Calculations on a neutral S vacancy in Li3TaSSe3 (R3m) (32-atom cell, from the pure elements) with SevenNet-0+D3(BJ) (machine-learned potential) yield a defect formation energy of 3.63 eV.
With r2SCAN, we obtain for a neutral interstitial B atom in NiSb2 (#205) (24-atom simulation cell, Ni-rich chemical potentials) a defect formation energy of 1.80 eV.
Calculations on a neutral Ga interstitial in BaZnGa (P-6m2) (24-atom cell, from the pure elements) with SCAN+rVV10 (remark: doubtful: it includes the strain energy of another functional's geometry) yield a defect formation energy of 0.43 eV.
With HSE06, we obtain for the neutral Ca self-interstitial in Ca5NbN4F2 (#38) (36-site supercell, all Δμ = 0 relative to the elemental phases) (remark: doubtful: it includes the strain energy of another functional's geometry) a defect formation energy of 1.92 eV.
Calculations on a neutral vacant Cd site in Cd4FeOSe4 (#82) (30-site supercell, all Δμ = 0 relative to the elemental phases) with r2SCAN yield a defect formation energy of 1.73 eV.
Calculations on a neutral Sn vacancy in SnGe6Si (R3) (32-atom cell, from the pure elements) with r2SCAN yield a defect formation energy of 1.75 eV.
With MACE-MPA-0 (machine-learned potential), we obtain for the neutral Sc self-interstitial in Sc8InS4 (#87) (26-site supercell, all Δμ = 0 relative to the elemental phases) a defect formation energy of 2.39 eV.
Calculations on neutral antisite Sb on the Ni sublattice in half-Heusler TmNiSb (24-site supercell, all Δμ = 0 relative to the elemental phases) with HSE06 (remark: doubtful: it includes the strain energy of another functional's geometry) yield a defect formation energy of -11.37 eV.
Calculations on a neutral Ti vacancy (site 2 of 4) in Ti8ZnSb2 (P-1) (33-atom cell, from the pure elements) with r2SCAN+SOC (remark: doubtful: it includes the strain energy of another functional's geometry) yield a defect formation energy of 1.61 eV.
With r2SCAN, we obtain for a neutral interstitial C atom in Mo2CrIr5 (#38) (32-site supercell, all Δμ = 0 relative to the elemental phases) a defect formation energy of 1.64 eV.
With HSE06+D3(BJ), we obtain for the neutral Sn self-interstitial in ZrSnS3Se (#31) (24-site supercell, all Δμ = 0 relative to the elemental phases) (remark: doubtful: it includes the strain energy of another functional's geometry) a defect formation energy of -0.59 eV.
Calculations on a neutral C vacancy (site 3 of 3) in Ta2NbC3 (P-3m1) (48-atom cell, from the pure elements) with PBEsol (remark: doubtful) yield a defect formation energy of 0.53 eV.
With MACE-MPA-0 (machine-learned potential), we obtain for a neutral vacant Hf site in ScHf6N8 (#225) (30-site supercell, all Δμ = 0 relative to the elemental phases) a defect formation energy of 4.41 eV.
Calculations on a neutral N vacancy (site 4 of 4) in SrMg3SnN4 (Cm) (27-atom cell, from the pure elements) with PBEsol yield a defect formation energy of 2.51 eV.
With LDA, we obtain for a neutral vacant O site (next to 3 Al and 1 Li) in spinel LiAl5O8 (56-site supercell, all Δμ = 0 relative to the elemental phases) (remark: doubtful: it includes the strain energy of another functional's geometry) a defect formation energy of 7.35 eV.
With PBEsol, we obtain for a neutral vacant Ta site in TaFe4Au (#216) (24-site supercell, all Δμ = 0 relative to the elemental phases) a defect formation energy of 4.21 eV.
With r2SCAN, we obtain for a neutral C-on-Si antisite (site 1 of 7) in Ge3Si7C2 (P3m1) (48-atom cell, from the pure elements) a defect formation energy of 0.98 eV.
Calculations on a neutral vacant Pd site (12-fold site) in La2Pd5Si2 (#123) (36-site supercell, all Δμ = 0 relative to the elemental phases) with HSE06 (remark: doubtful: it includes the strain energy of another functional's geometry) yield a defect formation energy of 1.87 eV.
Calculations on a neutral Pb-on-Zn antisite in La5ZnPb3 (P63/mcm) (36-atom cell, from the pure elements) with PBEsol yield a defect formation energy of -0.68 eV.
With PBEsol, we obtain for a neutral Ag vacancy (4-fold site) in Ag3As2O8 (P-1) (26-atom cell, from the pure elements) a defect formation energy of 1.68 eV.
Calculations on a neutral vacant Al site (next to 8 Al and 4 Mo) in TiMoAl4 (#119) (48-site supercell, all Δμ = 0 relative to the elemental phases) with PET-OMat-S (machine-learned potential) yield a defect formation energy of 1.22 eV.
With r2SCAN, we obtain for neutral antisite Si on the Cr sublattice (site 2 of 2) in Cr5MnSi2 (#115) (32-site supercell, all Δμ = 0 relative to the elemental phases) a defect formation energy of 0.64 eV.
With r2SCAN, we obtain for neutral antisite Sc on the Y sublattice (site 2 of 2) in Y2Sc4O9 (#8) (30-site supercell, all Δμ = 0 relative to the elemental phases) a defect formation energy of 0.16 eV.
Calculations on a neutral Si vacancy (8-fold site) in NbNiSi2 (P4/nmm) (32-atom cell, from the pure elements) with OFR2 (remark: doubtful: it includes the strain energy of another functional's geometry) yield a defect formation energy of 2.35 eV.